First-principles data

CaLi₂SiS₄(100) surface (space group I-42m, No. 121) was studied in band alignment in G0W0 (on r2SCAN's bands), where its ionization energy (G0W0) equals 7.97 eV and its electron affinity from one-shot GW equals 3.26 eV.
Within band alignment in G0W0 (on r2SCAN's bands), ordered Cd₀.₂₅Zn₀.₇₅P₂(001) surface (space group C2, No. 5) is found to have an ionization energy (G0W0) of 5.26 eV and an electron affinity χ of the lowest-energy surface from G_0W_0 of 3.17 eV.
trirutile Al₂TeO₆(101) surface was studied in band alignment in G0W0 (on r2SCAN's bands) (remark: about 1.1 eV more on a face of like energy), where its ionization energy (G0W0) equals 8.99 eV and its electron affinity χ of the lowest-energy surface from G_0W_0 equals 3.64 eV.
SnGaF₇(100) surface (space group P2₁, No. 4) was studied in band alignment in G0W0 (on r2SCAN's bands), where its ionization energy (G0W0) equals 14.26 eV and its electron affinity from one-shot GW equals 6.71 eV.